Calculated properties

- Sc3Pd2Ga4 (C2/m, No. 12): r²SCAN states at the Fermi level 0.32 per eV per atom
- HfNi2Pt (Cmcm): r²SCAN states at the Fermi level 0.23 per eV per atom